DFT results

Compound & Space group & Method & Remark & Mixing energy relative to ScN and ScP in the Fm$\bar{3}$m structure [meV/atom] \\
\hline
cubic Sc$_4$P$_3$N & No. 221 & GGA-PBEsol & doubtful: the cell and its end members may not have kept one structure & 268.3 \\
tetragonal Sc$_2$PN & No. 123 & r2SCAN+D3(BJ)-ATM & doubtful: the cell and its end members may not have kept one structure & 435.0 \\